DFT results

An O atom (neighbours Ga at 1.83 Å (which has 4 O), In at 2.14 Å (4 O), In at 2.17 Å (6 O); 2.18 Å from the defect) at an O vacancy (charge +2; the missing O was bonded to 1 In and 2 Ga; nearest metals Ga at 2.3 Å, Ga at 2.3 Å, Ga at 2.6 Å, Ga at 2.8 Å and In at 3.1 Å) in In-Ga-O in the amorphous phase (In:Ga at. ratio 1:1) was studied in r2SCAN with a full core hole (remark: such values missed their lab check; a learned potential made the glass), where its defect-induced shift of the same atom's O K-edge onset equals -0.19 eV and its centre-of-gravity shift of the O K-edge absorption spectrum with respect to the same atom in the defect-free cell equals -0.11 eV.